DFT results

With DFT-r2SCAN, we obtain for Ti5Al11 [P4mm] (ε_[110] = +1.2%, uniaxial) a mean transverse strain of -0.221 %.